DFT results

According to r²SCAN on r²SCAN+rVV10 geometries, HfS₂(P-3m1):Re_Hf 2.08%, 3.1×10²⁰ cm⁻³ (layered bulk, neutral dopants in a periodic supercell, undoped r2SCAN+rVV10 lattice parameters, without SOC) (remark: not checked against measurements) has a minority-channel Re d-level centroid in the conduction band, E − E_VBM of 1.39 eV, an E_min − E_VBM of the minority-spin Re d level in the conduction band of 1.23 eV, an upper edge of the minority-spin Re d resonance in the conduction band relative to the VBM of 1.47 eV, a degree of filling of the minority-spin rhenium d impurity level lying in the conduction band of 0.0 % and a Re-projected weight of the minority-spin Re d level within the conduction band of 47 %. According to LAK on r²SCAN geometries, ZnO (space group P63mc) doped with 1.2×10²¹ cm⁻³ Re (2.78% of the Zn sublattice) (periodic array of neutral dopants, undoped r2SCAN lattice, site symmetry 1, no SOC) (remark: not checked against measurements; another form is close in energy, and other methods may prefer it) has a minority-channel Re d-level centroid in the conduction band, E − E_VBM of 3.83 eV, an E_min − E_VBM of the minority-spin Re d level in the conduction band of 3.10 eV, an upper edge of the minority-spin Re d resonance in the conduction band relative to the VBM of 4.78 eV, a degree of filling of the minority-spin rhenium d impurity level lying in the conduction band of 0.0 % and a Re-projected weight of the minority-spin Re d level within the conduction band of 56 %.